DFT results

Crystal & Space group & Functional & D(E$_{F}$) [per eV per atom] \\
\hline
Ba$_{2}$Ga$_{2}$Ir & R$\bar{3}$m & r²SCAN+rVV10 & 0.71 \\
B$_{2}$Ir$_{3}$Sm & P6/mmm & DFT-r2SCAN & 0.29 \\
MoRu$_{2}$ & P6$_{3}$/mmc & DFT-r2SCAN & 1.11 \\
ZnIn4Ga5 & C2 & DFT-r2SCAN & 0.42 \\
CuInRh$_{2}$ & P4/mmm & DFT-r2SCAN & 0.80 \\
CuGe$_{2}$Sr & Cmcm & DFT-r2SCAN & 0.32 \\
FeCoP6 & C2/m & DFT-r2SCAN & 0.052 \\
IrInSn2 & Cmcm & DFT-r2SCAN & 0.30 \\
CoTe$_{4}$V & Pmn2$_{1}$ & r²SCAN+rVV10 & 0.31 \\
AlNbRh & P6$_{3}$/mmc & DFT-r2SCAN & 0.42 \\
Cr$_{2}$PPt$_{8}$ & P4/mmm & DFT-r2SCAN & 0.90 \\
NbTi$_{2}$ & Pmmn & DFT-r2SCAN & 0.92 \\